compound, symmetry, system, theory, remark, ²⁹Si isotropic hyperfine coupling constant [MHz], ²⁹Si anisotropic hyperfine parameter b (with A∥ = a + 2b) [MHz]
diamond cubic Si, Fd-3m, "Zn on Si's site next to interstitial Cu, charge 0, spin 1/2, about Cs symmetry, nucleus: Si with 4 Si at 2.36 to 2.37 Å, 2.36 Å from the atom with the most spin, mean of 2 alike", DD-PBE0 on HSE06 geometries, the isotropic part lacks core polarization, -5.10, -3.81
4H-SiC, -, "O_C–O_C center, 4H polytype, charge -1, spin 1/2, on the hexagonal site of C and the hexagonal site of C, about C1 symmetry, nucleus: Si with 1 O at 1.67 Å, 2 C at 1.87 to 1.88 Å and 1 Si at 2.35 Å, 2.92 Å from the atom with the most spin", DD-PBE0 on HSE06 geometries, the isotropic part lacks core polarization, -31.2, -5.09